[DFT (r2SCAN)] FeCo2Si (010) (Cmcm, orthorhombic): surface energy per unit area = 2.15 J m-2
[r2SCAN+rVV10] Tl4Au3Te4 (C2/m), (40-1) surface (remark: perhaps lowered by a distortion): surface energy per unit area = 0.35 J m-2